First-principles data

WC predicts that a (0001)-oriented film of Rh2S3 (thickness ≈ 8 Å, In substituted for the outermost Rh) has an IP of 5.34 eV.
PET-OMAD-S (machine-learned potential) gives a nanosheet of GeBiSbTe4 (space group R3m) (1L) (remark: doubtful: it includes the strain energy of another functional's geometry) a formation enthalpy of -0.11 eV per atom.
PBE+D3(BJ) predicts that a nanosheet of MoReS4 (space group C2/m) (1L) has a cleavage energy Ecl of 0.59 J/m2.
GGA-PBEsol gives GaAlAs2 (space group P3m1) (remark: doubtful: it includes the strain energy of another functional's geometry) a formation enthalpy of -0.38 eV per atom.